Computed values

formula & space group & case & theory & remark & substitution energy E$_{sub}$ [eV] \\
\hline
YAgS$_{2}$ & P2$_{1}$2$_{1}$2$_{1}$ & substitutional I on the S site (IS) (site 2 of 2), 1-in-16 replacement & HSE & - & 2.14 \\
A15 Mo$_{3}$Sn & - & substitutional In on the Sn site (InSn), 1-in-8 replacement & r2SCAN+rVV10+SOC & doubtful: it includes the strain energy of another functional's geometry & 0.28 \\
W2Ir3Zn & P4/mmm & Ga substituting for Zn, 1 in 4 & HSE & - & -0.68 \\
SrNbIr & P4/nmm & substitutional W on the Nb site (WNb), 1-in-8 replacement & HSE & - & 1.02 \\
Nb$_{2}$W$_{2}$SeTe$_{7}$ & P3m1 & substitutional Sb on the Te site (SbTe) (site 6 of 7), 1-in-21 replacement & HSE & doubtful: it includes the strain energy of another functional's geometry & 1.40 \\
AuCuTeSe3 & P21/m & Nb substituting for Te, 1 in 4 & GGA-PBEsol & - & 1.81 \\
stannite Cu$_{2}$ZnGeTe$_{4}$ & - & substitutional Pt on the Zn site (PtZn), 1-in-4 replacement & MACE-MPA-0+D3(BJ) (machine-learned potential) & - & 0.71 \\
A15 W & - & substitutional Cu impurity (CuW) (12-fold site), 1-in-32 replacement & PET-OMat-S (machine-learned potential) & - & 1.10 \\
CdIn$_{2}$S$_{2}$Se$_{2}$ & C2 & substitutional Al on the In site (AlIn) (site 1 of 2), 1-in-10 replacement & HSE & - & -1.08 \\
hexagonal WC & - & substitutional Cd on the W site (CdW), 1-in-18 replacement & vdW-DF-cx & doubtful: it includes the strain energy of another functional's geometry & 6.13 \\
Mg$_{3}$RhAg$_{2}$ & P4/mmm & substitutional Au on the Mg site (AuMg) (13-fold site), 1-in-12 replacement & r2SCAN+rVV10 & - & 0.72 \\
AgCd$_{2}$TlS$_{4}$ & I-42m & substitutional Cl on the S site (ClS), 1-in-16 replacement & SevenNet-l3i5+D3(BJ) (machine-learned potential) & - & -0.71 \\
CaAgZnSi2 & I-4m2 & Ni substituting for Ag, 1 in 5 & r²SCAN & - & -0.89 \\
Zr$_{3}$GeO$_{8}$ & Fmm2 & substitutional Br on the O site (BrO) (4-fold site), 1-in-16 replacement & GGA-PBEsol & - & 6.37 \\
CoAu$_{2}$CuSn$_{4}$ & P2/m & substitutional Cd on the Cu site (CdCu), 1-in-4 replacement & r2SCAN+rVV10 & - & 0.91 \\
MgNiSi & I4/mmm & Ge substituting for Si, 1 in 10 & r²SCAN & - & 0.15 \\
Sn8Ge3Si5 & Pm & Ga substituting for Sn (site 2 of 8), 1 in 16 & GGA-PBEsol & - & -0.24 \\
Ga$_{3}$Al$_{3}$P$_{5}$Sb & P3m1 & substitutional Zn on the Al site (ZnAl) (site 1 of 3), 1-in-9 replacement & r2SCAN+SOC & doubtful: it includes the strain energy of another functional's geometry & 0.34 \\
Hf$_{3}$Si$_{2}$ & P4/mbm & substitutional Zn on the Si site (ZnSi), 1-in-12 replacement & GGA-PBEsol & - & 1.67 \\
NbVMo$_{3}$ & C2/c & substitutional Fe on the Mo site (Fe$_{\mathrm{Mo}}$) (next to 7 Mo, 6 Nb and 1 V), 1-in-18 replacement & GGA-PBEsol & - & 0.64 \\
Ba2Pt5Au5 & Pmmm & Sr substituting for Ba (next to 6 Au and 12 Pt), 1 in 4 & PET-OMAD-S (machine-learned potential) & - & -0.15 \\
HfTa$_{5}$C$_{6}$ & C2/m & substitutional Ti on the Ta site (TiTa) (site 3 of 3), 1-in-15 replacement & r²SCAN & - & -0.88 \\
ScHfZr$_{2}$ & Pnma & substitutional Ti on the Zr site (TiZr) (site 2 of 2), 1-in-16 replacement & r2SCAN+rVV10+SOC & doubtful: it includes the strain energy of another functional's geometry & 0.24 \\
AlP & P4$_{2}$/mnm & substitutional Se on the P site (SeP), 1-in-32 replacement & HSE & doubtful & 0.81 \\